With r2SCAN, we obtain for Ge2 Mg1 Rh2 Sr1 in P4mm, tetragonal a mean Sr Bader volume of 20.8 Å3, a mean Mg Bader volume of 12.2 Å3, a mean Rh Bader volume of 19.4 Å3 and a mean Ge Bader volume of 25.9 Å3.